First-principles data

Calculations on perovskite-phase KNbO3 (biaxially strained (001) film, ε = -2%, space group P4mm, pseudo-cubic frame with a ≤ b) with LDA (remark: not checked against measurements) yield an average Nb polar off-centering along a of 0.000 Å, an average polar shift of Nb in the b direction of 0.000 Å and an average polar displacement of Nb along c of 0.183 Å.